1. stepped Si(001)-2x1:H surface, SB steps, rebonded edge structure, reaction SiHCl3(g) + H* → SiHCl2* + HCl(g) (exchange with a surface group; the two bonds swap partners) at a surface Si atom that is rebonded to a step, surface cell area 4.73 nm²: transition-state theory on RPBE//r²SCAN+rVV10 (remark: not checked against measurements) log10(rate/s⁻¹) per free site from the gas at 1 Torr, 400 °C -16.7, log10(rate/s⁻¹) per free site from the gas at 1 Torr, 600 °C -12.3, log10(rate/s⁻¹) per free site from the gas at 1 Torr, 800 °C -9.4, log10(rate/s⁻¹) per free site from the gas at 1 Torr, 1000 °C -7.5
2. α-cristobalite SiO2(101) at a hydroxyl coverage of 4.9 nm⁻² (one OH per silanol Si), reaction O-ZrCl3* + H → O-ZrCl2* + HCl (ligand's removal by a hydrogen atom; following O-H* + ZrCl4 → O-ZrCl3* + HCl; the grafted Zr is bonded to one O and one OH of the surface), 1.63 nm² surface cell: transition-state theory on rev-vdW-DF2//r²SCAN+rVV10 (remark: not checked against measurements; the products lie above the transition state) log10(r/s⁻¹) per free site from the gas at 1 Torr and 100 °C 4.7, log10(r/s⁻¹) per free site from the gas at 1 Torr and 200 °C 4.9, log10(r/s⁻¹) per free site from the gas at 1 Torr and 300 °C 5.0, log10(r/s⁻¹) per free site from the gas at 1 Torr and 400 °C 5.1